Simulation summary

| compound | functional | remark | harmonic specific heat at 500 K [J/g·K] | harmonic specific heat at 600 K [J/g·K] |
|---|---|---|---|---|
| a-Ti50Al50 | r²SCAN | a learned potential made the glass; some cells are partly ordered | 0.638 | 0.646 |